Compound; Case; Functional; Remark; Log10 of the permeability in mol/(m s Pa) (that cell's, dilute gas, 25 °C); Log10 of the permeability in mol/(m s Pa) (that cell's, dilute gas, 200 °C); Log10 of the permeability in mol/(m s Pa) (that cell's, dilute gas, 400 °C)
a-C:H (36 at.% H, C96H54); one H2 molecule, at one cell's bottleneck, in a ring of 21 C atoms, centred 1.46 Å from the nearest atom of the undisturbed glass, closest contact H to H 1.82 Å; transition-state theory on r2SCAN+rVV10; "this method missed its lab check on average over such films; the glass is a bond-switching model; uncertain by an order of magnitude or more; a real film may be far more permeable"; -24.9; -20.4; -18.2